## single Zn adatom on free-standing monolayer h-BN with an H-terminated six-atom ring vacancy (6 rim atoms, one H each), adatom at its adsorption site, supercell with 72 sheet atoms
HSE06+rVV10 on r²SCAN+rVV10 geometries results
E_HOMO − E_vac (atom side): -6.24 eV
lowest unoccupied eigenvalue aligned to the electrostatic vacuum potential on the atom's side: -1.26 eV